First-principles data

Formula	Case	Functional	Maximum distance from O to its first-shell neighbors [Å]	Average transverse strain [%]
monoclinic Ga2O3	-2% strain applied along the [010] axis	r2SCAN	2.051	0.556